At the r²SCAN level, KCuCO3 (space group C2/m, #12) shows a modulus of elasticity in shear of 12 GPa and an elastic modulus of 32 GPa. At the r²SCAN level, Co12Ni17 (space group I-43m, #217) shows a modulus of elasticity in shear of 64 GPa and an elastic modulus of 174 GPa.